{"formula": "IrCdAgH6", "sg": "F-43m", "case": "on the lattice of NaCdIrH6", "xc": "HSE06", "average nearest-neighbor distance ⟨dNN⟩ [Å]": 1.840, "average of the 12 shortest interatomic distances from the Ag site [Å]": 2.461}
{"formula": "AlScN2", "sg": "C2/m", "case": "+3% biaxial strain in the (100) plane, other dimensions held", "xc": "r2SCAN", "average nearest-neighbor distance ⟨dNN⟩ [Å]": 2.129, "shortest bond length from Al to its first coordination sphere [Å]": 2.067, "maximum first-shell bond length around aluminum [Å]": 2.335}
{"formula": "AlFeVMo", "sg": "P4mm", "case": "on the lattice of MoMnFeAl", "xc": "r2SCAN", "average nearest-neighbor distance ⟨dNN⟩ [Å]": 2.494, "average of the 14 shortest interatomic distances from the V site [Å]": 2.710}
{"formula": "MnSrGe", "sg": "P4/nmm", "case": "+2% uniaxial strain along [001], other dimensions held", "xc": "PBEsol", "average nearest-neighbor distance ⟨dNN⟩ [Å]": 2.667, "shortest bond length from Ge to its first coordination sphere [Å]": 2.421, "maximum first-shell bond length around germanium [Å]": 2.421}
{"formula": "PtRu", "sg": "P-3m1", "case": "on the lattice of RuNi", "xc": "r2SCAN", "average nearest-neighbor distance ⟨dNN⟩ [Å]": 2.481, "average of the 12 shortest interatomic distances from the Pt site [Å]": 2.611}
{"formula": "AlAgTe2", "sg": "P-4m2", "case": "on the lattice of AgGaTe2", "xc": "r2SCAN", "average nearest-neighbor distance ⟨dNN⟩ [Å]": 2.685, "average of the 4 shortest interatomic distances from the Al site [Å]": 2.656}
{"formula": "Ta3NaRb2O9", "sg": "P-3m1", "case": "on the lattice of K2NaTa3O9", "xc": "HSE06", "average nearest-neighbor distance ⟨dNN⟩ [Å]": 2.147, "average of the 12 shortest interatomic distances from the Rb site [Å]": 2.816}
{"formula": "La2Cu2I", "sg": "P-6m2", "case": "on the lattice of La2Ni2I", "xc": "r2SCAN", "average nearest-neighbor distance ⟨dNN⟩ [Å]": 2.863, "average of the 3 shortest interatomic distances from the Cu site [Å]": 2.381}